Computed values

With r2SCAN, we obtain for the Ni_Co defect (next to 8 Co and 4 Pt) in Co₅Pt₂Pd [I4/mmm] (1 in every 20 substituted) a length of lattice vector a of 5.258 angstrom, a c lattice constant of 7.354 angstrom, an avg. dopant–NN distance (12 neighbors) of 2.616 angstrom and a relative change in volume per atom of -1.087 %.
With HSE06, we obtain for the Sb_Ca defect in Ca₂Al₂O₅ [Ima2] (1 in every 8 substituted) a length of lattice vector a of 14.26 angstrom, a b-axis lattice constant of 5.458 angstrom, a c lattice constant of 5.312 angstrom, an avg. dopant–NN distance (7 neighbors) of 2.560 angstrom and a relative change in volume per atom of 1.812 %.